Experiment gives Hf3AlC2 (P63/mmc) a density of 10.65 g/cm³ (theoretical density from lattice parameters). r2SCAN gives Hf3AlC2 MAX phase (P63/mmc) a density ρ of 10.65 g cm⁻³, an energy above the convex hull of competing phases of -1 meV atom⁻¹, an E_coh per atom of 7.22 eV/atom and an electronic density of states at the Fermi level N(E_F) of 0.22 per eV per atom.
a learned potential, on a structure that the potential relaxed and DFT didn't predicts that NbSc4Sr2Ba3O13 (P4/mmm) has a MLIP-relaxed volume (no DFT relaxation) of 14.39 Å³/atom, an E_f (MLIP energy and geometry, not DFT-relaxed) of -3.450 eV/atom and a machine-learned force field energy above the hull of competing phases (MLFF-optimised geometry, not optimised by DFT) of 67 meV atom⁻¹.
HSE06 predicts that Ga2In4SbAs5 (Pmm2) has a calculated lowest direct bandgap of 0.34 eV and a calculated SOC-corrected band gap of 0.23 eV.
r2SCAN predicts that Ni9Fe3Mg2P7 (P-6) has a maximum on-site magnetic moment of 1.73 μ_B and an energy by which FM order is favored over the best competing order of -62 meV per magnetic atom.
r2SCAN gives Al13LiNa2Te20 (P1) an elastic shear modulus of 14 GPa and a Young's modulus E of 33 GPa.
r2SCAN predicts that the (101) surface plane of Y4Sb3O (I-42d) has a γ_surf of 0.86 J m-2.
r2SCAN predicts that Pd4Cu3NaO12 (Im-3) has a heat of formation of -0.65 eV/atom.
r2SCAN predicts that Ni9Be3Si4 (Pm-3m) has an atomic volume of 10.0 Å³/atom.
r2SCAN gives the (100) surface of K2GaAlTeSe3 (Cmmm) a γ_surf of 0.16 J m-2.
PBEsol gives SnIn2HgP4 (P-42m) an elastic shear modulus of 31 GPa and a Young's modulus E of 80 GPa.
r2SCAN predicts that the (010) surface plane of Hg4Pd5La (Cmmm) has a work function φ of 4.20 eV.
HSE06 gives ZrHf2O6 (P42/mnm) a calculated VBM–CBM gap of 5.47 eV.
r²SCAN+rVV10 gives SnSc4K2S8 (C2/m) a density ρ of 3.08 g cm⁻³ and an E_coh per atom of 5.00 eV/atom.
r²SCAN+rVV10 predicts that the (100) surface plane of Sn3Ca4Sr5Na2O4 (Cmmm) has a γ_surf of 0.87 J m-2.
r²SCAN+rVV10 gives Cs2Ni15Ir3In16Sb4 (R3m) (remark: the magnetic order is undecided) a maximum on-site magnetic moment of 0.25 μ_B, a spontaneous magnetization of 0.02 T, a spin polarization ratio at the Fermi energy (absolute value) of 9 % and an energy by which FM order is favored over the best competing order of 0.0 meV per magnetic atom.
r2SCAN gives the (11-23) surface of Zr2Fe3Ni (R-3m) a work function φ of 3.87 eV.
r2SCAN gives Ni7Pt2B8 (C2/m) a heat of formation of -0.22 eV/atom.
r²SCAN+rVV10 predicts that the (301) surface of Ba10Ga4O (I222) (remark: perhaps lowered by a distortion) has a γ_surf of 0.38 J m-2.
r2SCAN predicts that Pt5YAs (P4/mmm) has a heat of formation of -0.78 eV/atom.
HSE06 predicts that TaSr2As3O12 (P-31m) has an atomic volume of 12.9 Å³/atom.
r2SCAN predicts that the (22-1) surface plane of Al7Ga7YbSiAs16 (C2) has a γ_surf of 0.71 J m-2.
r²SCAN+rVV10 gives GaCo8Ca3BaKGe7 (I4mm) an energy cost of exfoliation per unit area (ΔE_exf) of 29.5 meV/Å² and an exfoliation energy excluding the vdW contribution of 20.5 meV/Å².
r²SCAN+rVV10 predicts that the (100) surface plane of Al2KO2N (Amm2) has an E_vac − E_VBM (semilocal DFT) of 4.91 eV and a χ (semilocal DFT) of 0.67 eV.
r²SCAN+rVV10 gives Bi6As10O23 (P1) an atomic volume of 15.7 Å³/atom.
r2SCAN gives V18LuTe23Se10S3 (Pm) a heat of formation of -0.67 eV/atom.
HSE06 predicts that Ca3PN (Pnma) (carriers: holes) has a minimum effective mass of holes over all directions at the HSE06 level of 0.70 m_0, a maximum effective mass of holes over all directions with the HSE06 hybrid functional of 0.91 m_0, an assured hole DOS mass m_dh calculated with the HSE06 hybrid functional of 0.86 m_0, a p-type Fermi surface complexity factor calculated with the HSE06 hybrid functional of 1.1, an assured p-type complexity factor at the HSE06 level of 1.1 and a smallest HSE06 direct gap between the top two valence bands near the band edge of 0.02 eV.
r2SCAN predicts that the (103) surface plane of CoSrGe3 (I4mm) (nonmagnetic calculation) has a γ_surf of 1.07 J m-2.
r2SCAN predicts that Tl2Si2O7 (P41212) has an atomic volume of 12.1 Å³/atom.
r2SCAN predicts that ThTb6Se8 (Fm-3m) has a bulk elastic modulus of 75 GPa.
r2SCAN gives the (010) surface of Co2MnN3 (Imm2) a γ_surf of 1.45 J m-2.
r2SCAN predicts that HoNaP4O12 (P21/c) has a bulk elastic modulus of 57 GPa.
r2SCAN predicts that the (10-10) surface of Li2NbF6 (P-31m) has an ionisation energy of 3.74 eV.